Computed values

compound & system & functional & remark & result \\
\hline
gaseous ScOCl & name: chlorooxoscandium & ωB97X-D3(BJ) & - & harmonic wavenumber (mode 1 of 3 in ascending order) 129 cm-1; harmonic wavenumber (mode 2 of 3 in ascending order) 397 cm-1; harmonic wavenumber (mode 3 of 3 in ascending order) 1020 cm-1 \\
dissociative electron capture by gaseous CF3CH2OH to give CF3CHOH + H⁻ & parent molecule: 2,2,2-trifluoroethanol & r2SCAN-D4//ωB97X-D3(BJ) & not checked against measurements & thermochemical threshold energy at 0 K 3.15 eV \\